Formula  Space group  Case  Theory  Remark  Migration energy ΔE$_m$ [eV]  Pressure derivative of the migration barrier, dE_m/dP [Å³]  Biaxial strain sensitivity of the activation energy for migration, (001) plane, tension positive [meV/%]  Change in migration barrier per unit tensile strain, uniaxial stress along [100] [meV/%]
ZrSiO4  I41/amd  K migration by the interstitial mechanism, path: the lowest for long-range travel along one line, charge +1  r²SCAN  not checked against measurements  0.05  0.7  -19  -9